Computed values

Q: What does ωB97X-D3(BJ) give for gaseous GeCl3(hfac)⁻ (doublet, anion of: trichloro(hexafluoroacetylacetonato)germane)?
A: The shortest Ge-Cl distance (center to ligand) is 2.173 Å, the longest Ge-Cl distance (center to ligand) is 2.235 Å, the shortest Ge-O distance (center to ligand) is 1.825 Å, the longest Ge-O distance (center to ligand) is 1.899 Å, the smallest Cl-Ge-Cl angle is 92 degrees and the largest Cl-Ge-Cl angle is 121 degrees.